First-principles data

* Ni-Cu-Be compound NiCu₃Be₄ (space group Im3̄m): r²SCAN net moment 0.00 μB/atom
* lithium molybdenum oxide (LiMoO₂) (space group P1̄): strained cells' stresses (r²SCAN) longitudinal modulus, as AMSET was given it 286 GPa
* MgIn2Te4 (space group P-42m), temperature: 300, mass of: Mg, mass: 200.6: Boltzmann equation in PET-MAD, on a structure that the potential relaxed and DFT didn't, with Mg's mass set to 200.6 mean lattice thermal conductivity at 300 K by the Boltzmann equation in a learned potential, with one element's mass changed 3.78 W/(m K), lattice thermal conductivity in its best direction at 300 K by the Boltzmann equation in a learned potential, with one element's mass changed 4.13 W/(m K), lattice thermal conductivity in its worst direction at 300 K by the Boltzmann equation in a learned potential, with one element's mass changed 3.07 W/(m K), ratio of the best direction's lattice thermal conductivity to the worst's at 300 K by the Boltzmann equation in a learned potential, with one element's mass changed 1.35, mean lattice thermal conductivity with one isotope of each element at 300 K by the Boltzmann equation in a learned potential, with one element's mass changed 3.93 W/(m K), mean width of the phonons, as a share of their frequency, at 300 K by the Boltzmann equation in a learned potential, with one element's mass changed 0.96 %
* FeCo6Ni3 (space group P4/mmm): r²SCAN largest atomic moment 2.89 μB, magnetisation 1.71 T, size of the spin polarisation at Fermi level 66 %, lead of parallel spins over the best other order 15 meV per magnetic atom
* tin tantalum selenide (Sn₂TaSe₂) (space group Fmm2): r²SCAN+rVV10 net moment 0.00 μB/atom
* Re-Cu-Al compound ReCuAl₂ (space group I4̄m2): Meep, on r²SCAN wire-grid extinction ratio at 365 nm 42.1 dB, wire-grid transmittance at 365 nm 62 %
* InSbO4 (space group P21/c): r²SCAN bulk modulus 190 GPa
* La-Co compound La₃Co₈ (space group Im3̄m): a learned potential, quasi-harmonic to first order, on a structure that the potential relaxed and DFT didn't thermal expansion along c at 300 K by a learned potential 13.7 10⁻⁶/K